DFT results

r²SCAN molecular dynamics gives one impact of a neutral 5 eV H atom on F/Si(100)-(2×1) (two F per dimer, one on each atom) (incident along the normal, aimed at a point 0.1 Å from the highest Si atom, on a line that passes 0.59 Å from F 1.5 Å above the top and 0.10 Å from Si at the top, slab at 0 K, depths below the host's highest atom, negative above it) (remark: the total energy wasn't well conserved; one trajectory, not a mean) a kinetic energy of the slab (at 0.3 fs) of 0.00 eV, a kinetic energy of the slab (at 2.3 fs) of 0.00 eV, a kinetic energy of the slab (at 4.4 fs) of 0.00 eV, a kinetic energy of the slab (at 6.6 fs) of 0.01 eV, a kinetic energy of the slab (at 9.1 fs) of 0.21 eV and a kinetic energy of the slab (at 11.6 fs) of 0.52 eV.